DFT results

Calculations on melt-quenched amorphous Ge₂₈Si₄₀Te₁₃Se₁₉ with r2SCAN (remark: a learned potential made the glass) yield a static dielectric constant of 14.581.